Computed values

crystal & space group & system & method & remark & result \\
\hline
wurtzite aluminum nitride & P6$_{3}$mc & gold dopant on an aluminum site ($\mathrm{Au_{Al}}$), charge -1, spin 1/2, about C3v symmetry, nucleus: N with 4 Al at 1.88 to 1.91 Å, 4.78 Å from the atom with the most spin, mean of 3 alike & r2SCAN on HSE06 geometries & in a test radical the isotropic part was over 25% off the all-electron value & isotropic ¹⁴N hyperfine coupling a 2.87 MHz; axial ¹⁴N hyperfine coupling b (A∥ = a + 2b) 0.90 MHz \\
beta-silicon nitride & - & boron–silicon defect pair ($\mathrm{B_{Si}}$–$\mathrm{Si_{N}}$), charge +1, spin 1/2, on the N site with 3 Si at a mean 1.73 Å, about C1 symmetry, nucleus: N with 1 B at 1.51 Å and 2 Si at 1.74 to 1.75 Å, 2.78 Å from the atom with the most spin & HSE06 & - & isotropic ¹⁴N hyperfine coupling a 27.1 MHz; axial ¹⁴N hyperfine coupling b (A∥ = a + 2b) 6.34 MHz; quadrupole coupling eQVzz/h of ¹⁴N -1.89 MHz; field-gradient asymmetry η 0.34; net spin on the atom (in its Voronoi cell) 0.123 electrons; net s spin on the atom (in its PAW sphere) 0.010 electrons \\
cubic boron nitride & - & magnesium–hydrogen defect pair ($\mathrm{Mg_{B}}$–$\mathrm{H_{i}}$), charge +1, spin 1/2, about Cs symmetry, nucleus: N with 3 B at 1.50 to 1.52 Å and 1 Mg at 1.83 Å, 2.99 Å from the atom with the most spin, mean of 2 alike & HSE06 & probably depends on the cell's size & isotropic ¹⁴N hyperfine coupling a 1.73 MHz; axial ¹⁴N hyperfine coupling b (A∥ = a + 2b) 3.09 MHz; quadrupole coupling eQVzz/h of ¹⁴N -2.85 MHz; field-gradient asymmetry η 0.08; net spin on the atom (in its Voronoi cell) 0.050 electrons; net s spin on the atom (in its PAW sphere) 0.001 electrons \\
wurtzite gallium nitride & P6$_{3}$mc & beryllium dopant on a gallium site ($\mathrm{Be_{Ga}}$), charge 0, spin 1/2, about C3v symmetry, nucleus: N with 3 Ga at 1.94 Å, with the most spin & PBEsol on HSE06 geometries & - & isotropic ¹⁴N hyperfine coupling a 17.8 MHz; axial ¹⁴N hyperfine coupling b (A∥ = a + 2b) 25.0 MHz; quadrupole coupling eQVzz/h of ¹⁴N 2.41 MHz; net spin on the atom (in its Voronoi cell) 0.548 electrons \\